{"formula": "Mg3Pb12Te2S10Se3", "sg": "Cm", "case": "close pair", "xc": "r2SCAN", "calculated widest gap near the Fermi level [eV]": 0.886, "calculated gap between filled and empty levels [eV]": 0.886}
{"formula": "tetragonal Cu₄Ni₅Co", "sg": "P4/mmm", "case": "(110)-oriented surface, t_film = 5.2 Å", "xc": "PBEsol", "remark": "doubtful", "net moment [μB per atom]": 0.44}
{"formula": "BaAg2BSe4", "sg": "I-42m", "xc": "HSE06", "density of states within about 0.2 eV of the Fermi level [states/eV per atom]": 0.350}
{"formula": "La3AlO", "sg": "Pm-3m", "case": "neutral La vacancy, 40-atom cell, from the pure elements", "xc": "PBEsol", "remark": "doubtful", "defect formation energy [eV]": 1.90}
{"formula": "orthorhombic ordered Ga₀.₅In₀.₅As", "sg": "Pmc2₁", "case": "(110)-oriented surface, t_film = 10.7 Å", "xc": "PBEsol", "ionization potential [eV]": 4.92}
{"formula": "Hg2SiTe4", "sg": "I-4", "case": "Al substituting for Si, 1 in 5", "xc": "LDA", "calculated widest gap near the Fermi level [eV]": 0.707, "calculated gap between filled and empty levels [eV]": 0.000}
{"formula": "Na2TiO3", "case": "(001) film, about 8 Å thick, with Ag for the outermost Na", "xc": "HSEsol", "calculated smallest direct gap [eV]": 3.855}
{"formula": "monoclinic Al₄Cu₂Co", "sg": "Cm", "case": "(010)-oriented surface, t_film = 4.1 Å", "xc": "PBEsol", "remark": "doubtful", "spin polarisation near the Fermi level [%]": -26.79}
{"formula": "trigonal ZrSc₃Ge₂C₂", "sg": "P3m1", "case": "magnesium substituting for scandium (Mg_Sc) (site 1 of 3), 1 in every 12 substituted", "xc": "optB88-vdW", "density of states within about 0.4 eV of the Fermi level [states/eV per atom]": 0.318}
{"formula": "ZrCoGe", "sg": "Pnma", "case": "(010) surface, 7.8 Å film", "xc": "MACE-MPA-0 (machine-learned potential)", "surface energy [J/m²]": 2.07}
{"formula": "monoclinic ordered CdS₀.₂₅Se₀.₇₅", "sg": "Pm", "case": "neutral native cadmium interstitial (Cdᵢ), 32-atom cell, μi = μi(pure element)", "xc": "LDA", "remark": "doubtful: it includes the strain energy of another functional's geometry", "defect formation energy [eV]": 1.52}
{"formula": "rhombohedral TiTlCs₂Cl₆", "sg": "R3̄", "case": "tellurium substituting for chlorine (Te_Cl), 1 in every 18 substituted", "xc": "TASK", "net spin moment of the cell [μB]": 2, "largest spin moment on one atom [μB]": 0.973}
{"formula": "Co₂CrGe Heusler alloy", "case": "(110)-oriented surface, t_film = 8.0 Å", "xc": "SevenNet-0 (machine-learned potential)", "surface energy [J/m²]": 1.47}
{"formula": "monoclinic WTa₂Ge₃Si₃", "sg": "C2", "case": "(001)-oriented surface, t_film = 6.6 Å", "xc": "r2SCAN", "work function [eV]": 4.16}
{"formula": "monoclinic Zn₃Ni₄Mn₂", "sg": "C2/m", "case": "(001)-oriented surface, t_film = 14.7 Å", "xc": "AM05", "calculated band gap [eV]": 0.00}
{"formula": "monoclinic ZnPt₂Si₂", "sg": "C2/m", "case": "(110)-oriented surface, t_film = 16.5 Å", "xc": "LDA", "density of states within about 0.2 eV of the Fermi level [states/eV per atom]": 0.275}
{"formula": "CoCr₃", "case": "film, in (001) orientation,, approximately 8 Å thick, {110} in cubic notation, with copper replacing the outermost cobalt", "xc": "PBEsol", "remark": "doubtful", "mean distance to the nearest neighbour [Å]": 2.378, "height between the outermost atoms [Å]": 6.091, "distance from a replaced site to the nearest atom of the rest of the film [Å]": 2.435}
{"formula": "tetragonal Co₂SmGe₂", "sg": "I4/mmm", "xc": "HISS", "calculated band gap [eV]": 0.00}
{"formula": "tetragonal Bi₂AuY", "sg": "P4/mmm", "case": "neutral antisite yttrium on the bismuth sublattice (Y_Bi), 32-atom cell, μi = μi(pure element)", "xc": "r²SCAN+SOC", "defect formation energy [eV]": -1.99}
{"formula": "rhombohedral Ni₃Mg₂B", "sg": "R3̄m", "case": "neutral antisite magnesium on the nickel sublattice (Mg_Ni), 24-atom cell, μi = μi(pure element)", "xc": "HSE06", "remark": "doubtful: it includes the strain energy of another functional's geometry", "defect formation energy [eV]": 1.29}
{"formula": "BaAgAuSnSe4", "sg": "C2", "case": "neutral Ag interstitial, 32-atom cell, from the pure elements", "xc": "OFR2", "remark": "doubtful: it includes the strain energy of another functional's geometry", "defect formation energy [eV]": 1.15}
{"formula": "CaMg2Rh", "sg": "Pnma", "xc": "PET-MAD-S 1.6 (machine-learned potential)", "shear modulus (Hill average) [GPa]": 25.82, "Young's modulus (Hill average) [GPa]": 66.74, "Poisson's ratio (Hill average)": 0.292, "longitudinal speed of sound in a polycrystal [km/s]": 4.897, "transverse speed of sound in a polycrystal [km/s]": 2.652, "elastic Debye temperature [K]": 316.0}
{"formula": "tetragonal Al₂Rh₂FeMnTi₂", "sg": "P4̄m2", "case": "neutral rhodium vacancy (V_Rh) (site 1 of 2), 32 atoms/cell", "xc": "PBEsol+DMFT", "largest lasting moment of a d shell in the paramagnet [μB]": 1.589, "largest instantaneous moment of a d shell [μB]": 2.366}
{"formula": "Ca2OCl2", "sg": "P-3m1", "xc": "PBEsol+D3", "hole mass (harmonic mean over directions) [m_e]": 1.188}